Within DFT (LDA), Zr2CrAu (space group P4/mmm) is found to have a D(E) averaged from about 0.2 eV below to about 0.2 eV above EF of 0.982 states/eV per atom and a mean carrier speed at the Fermi energy of 3.243 10⁵ m/s.

C6H11NO5 (space group P1) (pressure: 1 GPa) was studied in HSE06+BSE, where its binding energy Eb of the lowest-energy direct exciton equals 3.026 eV, its first bright exciton energy EX equals 4.899 eV and its n_BSE(589 nm) equals 1.672.